Computed values

Within rev-vdW-DF2, the band of the O-H stretch of OH bonded to Si (the lower in wavenumber of 2 such; one mode per cell) at the reacting site after the step O-H* + SiH2I2 → O-SiH2I* + HI on α-cristobalite SiO2(101) with a single-silanol density of 4.9 nm⁻² (1.6 nm² per periodic cell) (remark: such values missed their lab check in r2SCAN+rVV10; the product may have lower forms) is found to have a harmonic wavenumber of 3542 cm-1.
Within r²SCAN, an As_Si-C_i pair in silicon (Si) (charge +1, C1 symmetry, local vibrational mode: the highest of 2) is found to have a harmonic wavenumber of 976 cm-1, a harmonic wavenumber (64-site cell, one k-point) of 992 cm-1, a harmonic wavenumber (¹³C in place of ¹²C at the defect's C) of 945 cm-1 and a harmonic wavenumber (³⁰Si in place of ²⁸Si at a Si 1.78 Å from the defect's C) of 973 cm-1.